Calculated properties

Co3AsO8 (R-3m), at 5 GPa by PBEsol => density of states within about 0.4 eV of the Fermi level 0.696 states/eV per atom, spin polarisation near the Fermi level -62.12 %, largest spin moment on one atom 0.496 μB
Sc2PdCu2 (I4/mmm) by r2SCAN => lattice constant a 3.309 Å, lattice constant c 14.68 Å, density 6.679 g/cm³, mean distance to the nearest neighbour 2.687 Å
K4AuH3 (Fmmm) by MS0 (remark: doubtful: it includes the strain energy of another functional's geometry) => formation energy -0.23 eV per atom
K2TiBr6 (I4/m) by HSEsol => onset of strong absorption (10 per μm) 2.939 eV, reflectance at 589 nm 13.84 %, refractive index at 589 nm 2.184, extinction coefficient at 589 nm 0.000, refractive index at 193 nm 2.099, extinction coefficient at 193 nm 0.777